First-principles data

Compound & Space group & Case & Method & Remark & Isotropic ²⁷Al hyperfine coupling a [MHz] & Axial ²⁷Al hyperfine coupling b (A∥ = a + 2b) [MHz] \\
\hline
wurtzite aluminium nitride & P6$_{3}$mc & Al-site Pd, charge +2, spin 1/2, about Cs symmetry, nucleus: Al with 4 N at 1.86 to 1.94 Å, 3.14 Å from the atom with the most spin, mean of 4 alike & HSE & the isotropic part lacks core polarization & -6.82 & 0.32 \\